Q: What does r²SCAN give for AsBi2Pt6 [C2/m, #12]?
A: The heat of formation is -0.1 eV per atom.